Calculated properties

LAK with a full core hole on r2SCAN geometries gives an O atom (neighbours Ga at 1.85 Å (which has 5 O), Ga at 1.88 Å (5 O), Ga at 1.94 Å (4 O); 2.62 Å from the defect) at an O vacancy (charge 0; the missing O was bonded to 3 Ga; nearest metals Ga at 1.5 Å, Ga at 1.6 Å, Ga at 2.1 Å, Ga at 3.3 Å and Ga at 3.4 Å) in amorphous In-Ga mixed oxide with a molar In-to-Ga ratio of 1:5 (smeared by 1 eV, energy axis anchored to the peak position measured for ZnO) (remark: not checked against measurements; a learned potential made the glass) an O K-edge σ_abs at peak 1 of 5 of 0.86 Mb, an O K-edge absorption cross section at the 2nd of 5 peaks of 1.08 Mb, a photoabsorption cross-section σ at the 3rd of 5 O K-edge peaks of 0.61 Mb, a cross section at the 4th of 5 maxima in the O K-edge XANES of 0.55 Mb and a cross section at the 5th of 5 maxima in the O K-edge XANES of 0.59 Mb.
rev-vdW-DF2 gives an ordered monolayer of the thiol C6H5F9S (R-SH → RS* + ½ H2, R = 1H,1H,2H,2H-perfluorohexyl) on Cu(100) (clean surface) (surface density 2.25 molecules per nm², 1 in each cell) (remark: not checked against measurements; without the metal adatoms that real thiolates bind) an energy of reaction per attached molecule starting from the unfunctionalised substrate and the gas (negative if downhill) of -1.90 eV and an areal reaction energy ΔE/A (uncoated surface and gas as reference, ΔE < 0 favorable) of -4.3 eV/nm².
HSE06 hybrid DFT predicts that Al on Mg's site next to interstitial H in MgO (space group Fm-3m) (charge +1, spin 1/2, about Cs symmetry, nucleus: O with 1 H at 1.91 Å and 6 Mg at 2.06 to 2.18 Å, 1.91 Å from the atom with the most spin, mean of 2 alike) (remark: this charge is never the stable one) has a smallest-magnitude principal value of the ¹⁷O hyperfine tensor of -68.2 MHz, an intermediate-magnitude principal value of the ¹⁷O hyperfine tensor of -68.2 MHz, a ¹⁷O HFC principal value A_ii (greatest in magnitude) of -132 MHz and a core contribution to the ¹⁷O Fermi contact term of 16.9 MHz.
DD-PBE0 + transition-state theory with r2SCAN prefactors predicts that H_i defect in amorphous In-Ga-Zn oxide, cation ratio In:Ga:Zn = 1:1:2 (N = 162 atoms, sample 1) (remark: a learned potential made the glass; the activation energy is too high, to judge by measurements) has a base-10 logarithm of the diffusivity prefactor D_0 in cm²/s in the +1 charge state, 100–400 °C of -1.3.
r2SCAN on HSE06 geometries predicts that the Fe(Ga)-Be(Ga) associate in gallium(III) nitride (GaN) (charge -1, spin 5/2, about C1 symmetry, nucleus: N with 3 Ga at 1.94 to 1.95 Å and 1 Fe at 1.98 Å, 1.98 Å from the atom with the most spin) has a ¹⁴N quadrupole coupling constant e²qQ/h of -0.78 MHz and a Voronoi spin population of the atom of 0.179 electrons.
r2SCAN meta-GGA predicts that Sn substituting for W in amorphous W₆₄B₂₀N₁₆ (arithmetic mean over sites) (remark: a learned potential made the glass) has a Q_B(Sn) of 0.46 e, a V_Bader(Sn) of 15.4 Å^3, a local moment on the Sn atom of 0 μB and a distance from Sn to its nearest neighbor of 2.34 angstrom.
HSE06 hybrid DFT predicts that the point defect Rh(Ti) in rutile (titania) (charge +1, spin 1, about Cs symmetry, nucleus: O with 2 Ti at 1.95 to 1.96 Å and 1 Rh at 1.99 Å, 1.99 Å from the atom with the most spin) has a smallest-magnitude principal value of the ¹⁷O hyperfine tensor of 0.59 MHz, an intermediate-magnitude principal value of the ¹⁷O hyperfine tensor of -5.52 MHz, a ¹⁷O HFC principal value A_ii (greatest in magnitude) of 6.38 MHz and a core contribution to the ¹⁷O Fermi contact term of 3.78 MHz.
DD-r2SCAN gives the Pt(Si)-As(Si) associate in silicon (Si) (total spin moment of 1 μB in the 0 charge state and 2 μB in the -1 charge state) (remark: the spin is unsure; from an extrapolated curve; such barriers missed their lab check, and real ones can be far lower) a hole capture barrier E_b (classical, CCD, initial charge state q = -1) of 1.19 eV.